First-principles data

We ran transition-state theory on PBE0-D3(BJ) on the gas-phase reaction Ti(OEt)4 → TiH(OEt)3 + MeCHO (remark: not checked against measurements; the saddle lies below the separated products) and found that its log10 of the first-order rate coefficient at the high-pressure limit, in s⁻¹, at 200 °C is -10.7, its log10 of the first-order rate coefficient at the high-pressure limit, in s⁻¹, at 300 °C is -6.4 and its log10 of the first-order rate coefficient at the high-pressure limit, in s⁻¹, at 400 °C is -3.5.

When an In atom (bonded to 5 O at 2.05 to 2.19 Å) in amorphous indium gallium zinc oxide with an atomic ratio of In:Ga:Zn = 1:1:2 (quenched, defect-free, sample ID 3) is calculated with LAK on r2SCAN geometries (remark: such values missed their lab check, which had only other elements; a learned potential made the glass), the indium-115 quadrupolar coupling C_Q is 259 MHz.

When the reaction F(g) → F(surface) on F-adsorbed Ir(111) (θ = 1.3 F/nm², initially adsorbate-free surface) (0.76 nm² slab cell) is calculated with r2SCAN+rVV10 (remark: this method missed its lab check), the cumulative average reaction energy up to this coverage, starting from zero is -3.51 eV.

We ran RPBE//rev-vdW-DF2 on the reaction SiH3N(CH3)2* → SiH2N(CH3)2* + H* on Ni-terminated δ-Ni2Si(100) (axes b < a < c) precovered with 1.3 iPr-amd per nm² (1.57 nm² cell, iPr-amd: N,N'-diisopropylacetamidinate) (remark: the layer rearranges into a higher form than its reference, and a lower one may exist; the clean surface's cell may differ in width) and found that its transition-state destabilisation relative to the clean surface, both energies referenced to the gas (positive = less stable) is 0.97 eV.

When a T-phase (P4mm) BaTiO₃ (001) layer between two grounded Pt (001) contacts (17 cation planes thick, ending in BaO, at -3% biaxial strain, fcc Pt strained to fit the film, single domain, at the interface that the polarization points toward) is calculated with r2SCAN+rVV10 (remark: not checked against measurements; an interface reacted), the surface density of contacts between the film's Ba and the electrode's Pt is 33.8 per nm², the shortest Ba(film)–Pt(electrode) distance is 3.10 Å and the mean interfacial bond length between film Ba and electrode Pt is 3.90 Å.

We ran transition-state theory on HSE06-D3(BJ)//r2SCAN+rVV10 on the reaction N-H* + Ru(EtCp)(NC4H4) → N-Ru(EtCp)* + pyrrole (Ru(EtCp)(NC4H4) = (ethylcyclopentadienyl)(pyrrolyl)ruthenium) at a full inhibitor layer of acetylacetone (enol) (bound by Hacac + NH2* → C5H7O2* + NH3; 3.4 per nm²) on amorphous Si3N4 with 4.3 NH2 and 4.3 NH per nm² (1.16 nm² cell, gas at 10 Pa) (remark: not checked against measurements; from a constrained structure, not a true saddle; its edge-sharing tetrahedra may be unusually reactive; one patch of a glass that a learned potential made; the slab has a lower form; with estimated vibrations) and found that its Arrhenius activation energy for reaction from the adsorbed state (250 °C) is 5.95 eV, its log k (base 10, k in s⁻¹) for the surface reaction from the adsorbed state at 250 °C is -45.1 and its log10 γ (γ = reaction probability per collision) at 250 °C is -57.0.

When a Hf atom (bonded to 10 C and 2 Cl, and to O of the surface) of intact adsorbed HfCp2Cl2 on Ru(0001)-p(2×2)-O (θ = 1/4, hcp sites) (surface concentration Γ = 0.99 nm⁻²) is calculated with r2SCAN+rVV10, the length of the shortest hafnium–carbon bond is 2.46 Å, the d_max(Hf–C) is 2.62 Å, the length of the shortest hafnium–chlorine bond is 2.69 Å, the d_max(Hf–Cl) is 2.70 Å, the bond length between adsorbate Hf and surface O is 2.13 Å and the perpendicular height above the outermost heavy atom of the adsorbate-free substrate is 2.1 Å.

We ran DFT-r2SCAN on a Zn atom (bonded to 4 O; 1.72 Å from the defect) at an O vacancy (charge 0; the missing O was bonded to 1 In, 1 Ga and 2 Zn; nearest metals Zn at 1.4 Å, Zn at 1.7 Å, In at 2.3 Å, Ga at 2.7 Å and Ga at 3.1 Å) in InGaZnO₄ (amorphous, quench rate = 3 K/ps) (remark: such values missed their lab check; a learned potential made the glass; includes a lasting rearrangement of the glass) and found that its C_Q(⁶⁷Zn) is 15.3 MHz and its EFG tensor asymmetry is 0.49.